Calculated properties

With r²SCAN, we obtain for the BaZnS2(01-12) surface (space group P3121, no. 152) a surface energy γ of 0.5 J/m2.

Calculations on TmCuO2 (space group P2/c, no. 13) with r²SCAN yield a density of 7.98 g/cm3 and a decomposition energy (negative if stable) of 48 meV per atom.

Calculations on CdSe2O5 (space group C2/c, no. 15) with r²SCAN+rVV10 yield a shear modulus of elasticity of 18 GPa and an elastic modulus of 48 GPa.

When SiO2 (quartz, P3121) is measured, the band gap is 9.0 eV (approximate). With HSE, we obtain for silica sodalite (silicon dioxide) a computed band gap of 7.2 eV.

Calculations on Os2As3Se (space group C2/m, no. 12) with r²SCAN+rVV10 yield a B0 of 176 GPa.

With r²SCAN+U, we obtain for a neutral missing vanadium atom (Va_{V}) in Mg3VO4 (space group Pm-3m, no. 221) a M_tot(with vacancy) − M_tot(pristine) of 1 μ_B.

Calculations on Bi3Rh3O11 (space group Pn-3, no. 201) with r²SCAN yield a computed band gap of 0.0 eV.

With r²SCAN, we obtain for Ni3Pd2Si5 (space group P21/c, no. 14) a formation energy per atom of -0.5 eV per atom.

Calculations on Cu7Sn6Bi3 (space group R-3m, no. 166) with r²SCAN yield a shear modulus of elasticity of 30 GPa and an elastic modulus of 81 GPa.

With r²SCAN, we obtain for a neutral S vacancy in Ba6Cd2As2S5 (space group R-3m) a M_tot(with vacancy) − M_tot(pristine) of 0.92 μ_B.

With r²SCAN, we obtain for Tl4RhNb3O14 (space group R-3m, no. 166) a total magnetic moment per atom of 0.0 μ_B/atom.

With r²SCAN (on a learned potential's structures, which DFT didn't relax again where its forces were small, with any size correction from that potential's own relaxations), we obtain for ZnBeO2 (space group I-42d) (ion: O, by: vacancy, directions: 3) an Em (O vacancy, 3D) of 1.07 eV.

With HSE, we obtain for CdIn2As2Te (space group P3m1, no. 156) a computed Eg (direct) of 0.41 eV and a computed band gap with SOC of 0.19 eV.

Calculations on In2GeTe (space group P-4m2) with GGA-PBEsol yield a density of 5.54 g/cm3, a decomposition energy (negative if stable) of 55 meV per atom and a total DOS at the Fermi energy of 0.00 per eV per atom.

Calculations on Ir2Al2Si (space group P-3m1) with r²SCAN yield a total magnetic moment per atom of 0.0 μ_B/atom.

Calculations on PbHg10TcTe4S8 (space group P1, no. 1) with r²SCAN+rVV10 yield a B0 of 39 GPa.

Calculations on BaSr3Fe2Ti2O12 (space group P4/mmm, no. 123) with r²SCAN+U yield a volume of 12 Å³ per atom.

Calculations on the LiMgCd4Zn5InS12(001) surface (space group P2/m, no. 10) (against: water) with r²SCAN+rVV10 yield a semilocal ionisation potential IP = E_vac − EV of 7.00 eV and a depth of the conduction band minimum below the vacuum level in semilocal DFT of 4.93 eV.

Experiment gives Bi2O3 (β (tetragonal)) a Young's modulus of 90 GPa (490 nm film on fused quartz, (021) oriented, nanoindentation). Calculations on alpha-bismuth(III) oxide (space group P21/c, no. 14) with GGA-PBEsol yield a shear modulus of elasticity of 32 GPa and an elastic modulus of 83 GPa.

Calculations on WAs2S2 (space group Pc, no. 7) with an optimally tuned hybrid with spin-orbit coupling yield a computed band gap of 1.2 eV.

With r²SCAN+rVV10, we obtain for RbTaMoSe4 (space group Pmm2, no. 25) a formation energy per atom of -1.0 eV per atom.

Calculations on PrLuO2I2 (space group P4mm, no. 99) with HSE (remark: 4f levels left out) yield a computed band gap of 4.1 eV.

Calculations on LiCa3GaAs2S2 (space group P2/m, no. 10) with r²SCAN yield a shear modulus of elasticity of 41 GPa and an elastic modulus of 99 GPa.

Calculations on NaAlO2 (space group P41212) with r²SCAN yield a volume of 12 Å³ per atom.

With HSE, we obtain for Al3VO6 (space group R3) a largest atomic magnetic moment of 1.52 μ_B, a magnetization of 0.00 T and an E(lowest non-FM order) − E(FM) of -2 meV per magnetic atom.

Calculations on defect stannite zinc thiogallate with r²SCAN yield a computed band gap of 2.5 eV.

Calculations on the LiPaO3(01-12) surface (space group R-3m, no. 166) with r²SCAN+rVV10 yield a surface energy γ of 0.9 J/m2.

Calculations on Cu3VO4 (space group I-42m) (compare: mixture) with PBEsol against the same mixture relaxed again yield a formation energy with respect to competing phases (PBEsol) of 44 meV per atom.

Calculations on the IrPd8Au3Sb12(11-20) surface (space group P-31m, no. 162) with learned potential, on a structure that it relaxed and DFT didn't yield a ΔE_H* (MLFF energy and relaxation, not DFT-relaxed) of -0.21 eV, a ΔE_S* (MLFF energy and relaxation, not DFT-relaxed) of -0.31 eV and a ΔΔE_ads(H − S) with both relaxation and energies from a machine-learning interatomic potential and no DFT relaxation of 0.11 eV.

Calculations on Ba21P4S14 (space group C2/m, no. 12) with r²SCAN+rVV10 yield an area-normalized exfoliation energy of 27.4 meV/Å² and an exfoliation energy excluding the vdW contribution of 21.5 meV/Å².

With r²SCAN+rVV10, we obtain for the cubic pyrochlore lead pyrotantalate(211) surface a surface energy γ of 0.9 J/m2.

Calculations on LiTcO4 (space group Cmcm) with r²SCAN yield a formation energy per atom of -1.8 eV per atom.